Task: estimate the HSE06-D3(BJ)//r²SCAN+rVV10 result for the reaction O-H* + Ru(cymene)(chd) → O-Ru(chd)(cymene·H)* (Ru(cymene)(chd) = (1,3-cyclohexadiene)(p-cymene)ruthenium) at a full inhibitor layer of (dimethylamino)trimethylsilane (bound by SiMe3(NMe2) + H* → SiC3H9* + C2H7N; 2.8 per nm²) on amorphous SiO2 with 4.1 OH per nm² (1.45 nm² cell) (remark: not checked against measurements; from a constrained structure, not a true saddle; includes a rearrangement of the surface; one patch of a glass that a learned potential made; the slab has a lower form).
Answer: ETS relative to the separated reactants 4.22 eV, activation energy Ea referenced to the adsorbed state 4.95 eV and transition-state energy difference between the inhibited and uninhibited surfaces (inhibited − uninhibited, each at its best site) 3.86 eV